Simulation summary

Task: estimate the r2SCAN meta-GGA result for Pd8GeBi2 in Immm.
Answer: unscreened free-carrier plasma energy ħω_p 4.52 eV, smallest principal Drude plasma energy ħω_p 3.58 eV, lowest volume plasmon energy Ep 12.40 eV, quasi-static Q_LSPR (−ε1/ε2) at 633 nm 0.33, solar absorptance αs (opaque) 39 % and luminous transmittance T_lum for a 10 nm thin film 30 %

Q: What does r2SCAN meta-GGA give for scandium rhodium germanide (Sc3Rh2Ge4) in C2/m, No. 12?
A: The unscreened free-carrier plasma energy ħω_p is 2.92 eV, the smallest principal Drude plasma energy ħω_p is 1.97 eV, the lowest volume plasmon energy Ep is 16.89 eV, the solar absorptance αs (opaque) is 46 %, the luminous transmittance T_lum for a 10 nm thin film is 23 % and the spectral width of the hyperbolic regime is 0.00 eV.

Task: estimate the r²SCAN+rVV10 result for Y4AsTe3 in I4/mmm, No. 139.
Answer: unscreened free-carrier plasma energy ħω_p 4.51 eV, smallest principal Drude plasma energy ħω_p 2.64 eV, lowest volume plasmon energy Ep 1.84 eV, width of the transparency window above the plasmon 0.00 eV, solar absorptance αs (opaque) 50 % and luminous transmittance T_lum for a 10 nm thin film 76 %

Task: estimate the r2SCAN meta-GGA result for Ti5Zn3 intermetallic in P4/mmm, No. 123.
Answer: unscreened free-carrier plasma energy ħω_p 3.34 eV, smallest principal Drude plasma energy ħω_p 2.25 eV, lowest volume plasmon energy Ep 15.45 eV, quasi-static Q_LSPR (−ε1/ε2) at 633 nm 0.05, solar absorptance αs (opaque) 43 % and luminous transmittance T_lum for a 10 nm thin film 21 %